Calculations on an ordered monolayer of the carboxylic acid C7H6O2 (R-COOH → RCOO* + ½ H2, R = phenyl) on (111) face of bare gold with BEEF-vdW on rev-vdW-DF2 geometries (remark: not checked against measurements; without the herringbone reconstruction; a small difference, which magnifies errors) yield a differential reaction energy per molecule from 3.43 to 3.92 molecules/nm² (negative = favorable) of 0.2 eV and a differential reaction energy per molecule from 3.92 to 4.58 molecules/nm² (negative = favorable) of -0.5 eV.
With r²SCAN + T-matrix and Boltzmann transport, we obtain for a vanadium substitutional on Zn in wurtzite OZn (1 × 10^20 defects per cm^3, each with charge +1 and 2 unpaired electrons, no scattering by free carriers, mean over crystal directions) (remark: this method missed its lab check on dopants that give free carriers; the defect's scattering is probably a little low; leaves out scattering by the defect's spin or reorientation) a lattice contribution to the thermal conductivity at 200 K of 71.6 W/(m·K), a lattice contribution to the thermal conductivity at 400 K of 30.9 W/(m·K) and a lattice contribution to the thermal conductivity at 600 K of 18.9 W/(m·K).
Calculations on the cleavage of the Si–Si bond in the Si cluster model SiH(SiH3)2-SiH3 by HF in water (no added explicit waters, c(etchant) = 1 mol dm⁻³, adduct-free direct pathway) with ωB97M-V/SMD//B3LYP-D4 (remark: this method missed its lab check) yield a G(reactant complex) − G(separated reactants) at 25 °C of 17.9 kJ mol⁻¹, a free energy of the activated complex relative to the isolated reactants, Si-F bond forming as the Si-Si bond breaks with H transfer, 25 °C of 187.6 kJ mol⁻¹ and a relative Gibbs energy of the post-reaction complex (25 °C, separated reactants as zero) of -67.6 kJ mol⁻¹.
Calculations on the C–F complex (C(O)–F(O)) in alpha-Al2O3 (charge -3, atom: C with 5 Al at 1.89 to 2.07 Å, part of the defect) with r²SCAN ΔSCF (remark: such values missed their lab check) yield an initial-state contribution to the C 1s core-level shift relative to substitutional C on the Al site in charge state +1 of -12.39 eV.
Calculations on a Ga atom (bonded to 4 O; 3.57 Å from the defect) at an O vacancy (charge 0; the missing O was bonded to 3 Ga; nearest metals Ga at 1.5 Å, Ga at 1.6 Å, Ga at 2.6 Å, Ga at 3.5 Å and Zn at 3.5 Å) in amorphous In-Ga-Zn oxide (In:Ga:Zn = 1:4:1) with HSE06 on r²SCAN geometries (remark: such values missed their lab check; a learned potential made the glass; the sign means little, as η is near 1) yield a ⁷¹Ga NMR quadrupolar coupling parameter C_Q of -13.8 MHz.
Calculations on the Ca–vacancy complex (Ca(Ga)–V(O)) in β-Ga2O3 (charge +2, spin 1/2, on the Ga site with 4 O at a mean 1.84 Å and the O site with 3 Ga at a mean 1.91 Å, about C1 symmetry, nucleus: Ga with 4 O at 1.81 to 1.90 Å, 1.9 Å from the atom with the most spin) with HSE06 (remark: the isotropic part lacks core polarization) yield a ⁶⁹Ga A-tensor eigenvalue of least magnitude of -70.8 MHz, a ⁶⁹Ga A-tensor eigenvalue of intermediate magnitude of -72.7 MHz and a gallium-69 hyperfine parameter along the principal axis of strongest coupling of -75.4 MHz.
Calculations on the recoil ejection of F from the surface of initially bare amorphous InGaZnO4, then modified (added HF: 6.0 per nm²) (kick along the outward normal to the F atom, which has 1 F-Zn and 1 F-In bonds to the surface and lies 0.38 Å below the highest atom, 1.16 nm² cell at 0 K, one trajectory after a recoil of 6.129 eV) with r²SCAN molecular dynamics (remark: the fragment may still share charge with the slab where its flight was stopped; a learned potential made the glass) yield an attractive force drawing F back to the surface after 65.42 fs of 0.29 eV/Å.
With ωB97X-D3(BJ), we obtain for gaseous Pt(CO)3(CNMe) (name: tricarbonyl(methyl isocyanide)platinum) an E_ZPE of 1.925 eV.
Calculations on the first transition state in the aqueous cleavage of the Si-O bond of Si(CH3)(OH)2-OSiH3 (a cluster model of a low-k organosilicate) by HF2⁻ (6 further explicit waters, etchant at 1 mol/L, associative path; at this point: Si-F forms) with B3LYP-D4/C-PCM yield a Si–O_LG distance (LG: leaving group) of 1.672 Å, a magnitude of the imaginary vibrational frequency of 141 cm-1, a silicon–fluorine separation along the forming bond of 2.279 Å and an entering group–reaction centre–leaving group angle of 171 °.
Calculations on the Hf–Mg complex (Hf(Si)–Mg(Si)) in alpha-quartz O2Si (charge -1, spin 1/2, about C1 symmetry, nucleus: Hf with 5 O at 1.92 to 2.39 Å, part of the defect, 2.01 Å from the atom with the most spin) with DD-PBE0 on HSE06 geometries (remark: HSE06, which gave the structure, may spread the hole too far) yield an integrated spin magnetization in the atom's Voronoi volume of -0.003 electrons.
Calculations on polar orthorhombic (Pca21) ZrO2 with Be on 3.12% of the cation sites and compensating vacancies on 1.56% of the O sites (clamped to the polar phase's (001) plane at +2% biaxial strain, in its own lowest orientation, one quasi-random Zr31BeO63 cell) with PBEsol (remark: not checked against measurements) yield a computed band-gap energy (counting any defect levels) of 3.65 eV.
Calculations on 6-layer MoS2 in AbA BcB CaC BcB CaC AbA stacking (stacking sequence read from the bottom up, capital letters denote anions) with rev-vdW-DF2 with spin-orbit coupling (remark: not checked against measurements) yield a fraction of the VBM state localized on layer 6 from the bottom of 9 %, a CBM energy at 0.56 of the distance from Γ to K, referenced to the top-surface vacuum level of -4.713 eV, a layer 1 contribution to the CBM (layers counted from the bottom) of 16 %, a layer 2 contribution to the CBM (layers counted from the bottom) of 26 %, a layer 3 contribution to the CBM (layers counted from the bottom) of 22 % and a layer 4 contribution to the CBM (layers counted from the bottom) of 24 %.
Calculations on an O atom (bonded to 2 Ga and 2 Zn; 3.99 Å from the defect) at interstitial H (charge +1; as a hydroxyl; nearest metals Zn at 2.3 Å, Ga at 2.3 Å, Zn at 2.8 Å, Ga at 2.9 Å and Ga at 3.0 Å) in a-InGaZnO (In:Ga:Zn = 1:3:2) with HSE06 on r²SCAN geometries (remark: such values missed their lab check; a learned potential made the glass; includes a lasting rearrangement of the glass; the sign means little, as η is near 1) yield a nuclear quadrupole coupling constant C_Q of ¹⁷O of 3.37 MHz.
With r²SCAN+rVV10, we obtain for a shorted capacitor of polar (Pca21) Hf0.5Zr0.5O2 (111) between Ir(111) electrodes (10 cation planes thick, ordered alloy, fcc Ir strained to fit the film, abrupt single-domain model, polarization counted from cubic fluorite, planes counted from the interface that the polarization points away from) (remark: not checked against measurements) an out-of-plane polar displacement of cations relative to anions in cation layer 1 of 0.13 Å, an out-of-plane polar displacement of cations relative to anions in cation layer 2 of 0.18 Å, an out-of-plane polar displacement of cations relative to anions in cation layer 3 of 0.17 Å, an out-of-plane polar displacement of cations relative to anions in cation layer 4 of 0.17 Å, an out-of-plane polar displacement of cations relative to anions in cation layer 5 of 0.17 Å and an out-of-plane polar displacement of cations relative to anions in cation layer 6 of 0.17 Å.
With binary-encounter-Bethe (BEB) theory on G0W0 levels//ωB97X-D3(BJ), we obtain for gaseous NbO(OH) (name: hydroxooxoniobium) (remark: not checked against measurements) a total electron ionization cross section at 50 eV of 8.78 Å², a total electron ionization cross section at 70 eV of 9.31 Å², a total electron ionization cross section at 100 eV of 9.19 Å², a total electron ionization cross section at 200 eV of 7.54 Å², a total electron ionization cross section at 500 eV of 4.57 Å² and a total electron ionization cross section at 1000 eV of 2.81 Å².
With r2SCAN, we obtain for an O atom (bonded to 1 In and 2 Ga; 2.69 Å from the defect) at interstitial H (charge -1; as a hydroxyl; nearest metals Ga at 2.4 Å, Ga at 2.5 Å, Zn at 2.5 Å, In at 2.7 Å and In at 2.7 Å) in a-InGaZnO (In:Ga:Zn = 3:2:1) (remark: such values missed their lab check; a learned potential made the glass; it may ionize in a larger cell; metals trap two of the electrons, and in HSE06 such forms are almost never as stable as charge +1) a nuclear quadrupole coupling constant C_Q of ¹⁷O of 5.95 MHz and a quadrupolar asymmetry parameter ηQ of 0.32.
Calculations on H3PO4-assisted hydrolysis of the Si–N bond in the silicon nitride cluster model SiF3-NHSi(OH)3 in aqueous solution (associative pathway, 3 additional explicit waters, etchant concentration 1 mol/L) with PBE0-D3(BJ)/SMD//B3LYP-D4 (remark: this method missed its lab check; ωB97M-V's Si-N barriers are far below those from measured etch rates) yield a free energy of activation ΔG_act (25 °C, max. rise from reactants or any prior minimum) of 56.2 kJ mol⁻¹ and a log10 of the Eyring rate constant per bond (s⁻¹) at 25 °C and 1 M etchant of 2.9.
With r²SCAN+rVV10, we obtain for the antipolar o-phase (Pbca) of HfO2 in which C replaces 3.12% of the host anions and charge-balancing vacancies take up 3.12% of the O sublattice (supercell of Hf32C2O60, σij = 0 for all components) (remark: not checked against measurements) a shortest edge length of the pseudo-cubic unit cell of 5.022 Å, a bpc (apc ≤ bpc ≤ cpc) of 5.071 Å and a longest pseudocubic lattice parameter of 5.199 Å.
Calculations on an O atom (bonded to 1 In and 2 Ga; 3.67 Å from the defect) at an O vacancy holding one H (charge +1; as H on metal; the missing O was bonded to 1 In and 2 Ga; nearest metals Ga at 1.8 Å, In at 2.2 Å, Ga at 2.5 Å, Ga at 3.4 Å and Ga at 3.8 Å) in amorphous In-Ga-Zn oxide (In:Ga:Zn = 2:3:1) with r2SCAN (remark: such values missed their lab check; a learned potential made the glass) yield a nuclear quadrupole coupling constant C_Q of ¹⁷O of 4.05 MHz and a quadrupolar asymmetry parameter ηQ of 0.33.
Calculations on the reaction Sc(Me-amd)Cp2* → ScCp2* + Me-amd* on Al/Sc-terminated Al3Sc(111) precovered with 10.3 Sc per nm² (2.03 nm² cell, Me-amd: N,N'-dimethylacetamidinate) with harmonic transition-state theory on rev-vdW-DF2 (remark: this method missed its lab check on clean surfaces' barriers; the barrier may be far too high, as the path may not begin at the reactant's lowest pose; may be too fast, as any rise to the separated fragments isn't counted) yield a log10 of the probability of reaction per surface impingement from the gas at 300 °C of 0.0.
With r2SCAN, we obtain for a Zn atom (bonded to 4 O; 3.62 Å from the defect) at interstitial H (charge -1; as H on metal; nearest metals Zn at 1.6 Å, Ga at 2.9 Å, Zn at 3.0 Å, Zn at 3.2 Å and Ga at 3.4 Å) in non-crystalline Ga-Zn oxide of metal composition Ga:Zn = 1:2 (remark: such values missed their lab check; a learned potential made the glass; usually not the lowest form at this charge) a QCC C_Q for Zn-67 of 48.8 MHz and a quadrupolar asymmetry parameter ηQ of 0.24.
Calculations on the third intermediate in the aqueous oxidation of the Ga-As bond of Ga(OH)2(H2O)-AsH2 (a cluster model of GaAs) by HO2⁻ (3 further explicit waters, etchant at 1 mol/L, multistep oxidation; at this point: with the bond whole and a new group other than water on the metal after the oxidant has split) with ωB97M-V/SMD//B3LYP-D4 yield a Wiberg bond index of the Ga–As bond to the leaving group of 0.64, an IAO charge on the central Ga atom of 1.10 e and an IAO charge on the leaving As of 0.81 e.
With PBEsol, we obtain for a 3-atom Pt cluster on bare TiC(100) (unreacted with the surface) (remark: the same calculation in r2SCAN+rVV10 missed its lab check) a relative energy of the upright or heaped isomer with respect to the flat-lying isomer of 1.10 eV.
With r²SCAN+rVV10 on rev-vdW-DF2 geometries, we obtain for an ordered monolayer of the thiol C11H24OS (R-SH → RS* + ½ H2, R = 11-hydroxyundecyl) on (111) face of bare nickel (Γ = 3.85 molecules nm⁻², 1/cell) (remark: not checked against measurements; uncertain by about 0.2 μB) an adsorbate-induced shift in the spin moment of the FM slab of -0.2 μB per molecule.